Calculations on an In atom (bonded to 6 O at 2.06 to 2.49 Å) in amorphous InGaZnO4 (cooled at 270 K/ps) (defect-free, quenched sample 5) with r2SCAN (remark: such values missed their lab check, which had only other elements; a learned potential made the glass) yield a quadrupole coupling C_Q of ¹¹⁵In of -226 MHz and a field-gradient asymmetry η of 0.59.
Calculations on an In atom (bonded to 4 O; 3.80 Å from the defect) at an O vacancy (charge 0; the missing O was bonded to 3 In; nearest metals In at 1.3 Å, In at 1.9 Å, In at 2.6 Å, In at 3.6 Å and Zn at 3.8 Å) in a-InGaZnO (In:Ga:Zn = 3:1:2) with HSE06 on r2SCAN geometries (remark: such values missed their lab check, which had only other elements; a learned potential made the glass) yield a quadrupole coupling C_Q of ¹¹⁵In of 268 MHz.